DFT results

| Compound | Method | Distance to the nearest Au atom (at the easiest hop's saddle) [Å] | Height above the clean surface's outermost atom (at the easiest hop's saddle) [Å] | Bader charge (at the easiest hop's saddle) [e] | Magnitude of its Hirshfeld spin moment (at the easiest hop's saddle) [μB] |
|---|---|---|---|---|---|
| Bi/Au(111) (single adatom) | r2SCAN+rVV10 | 2.69 | 2.06 | 0.55 | 0.00 |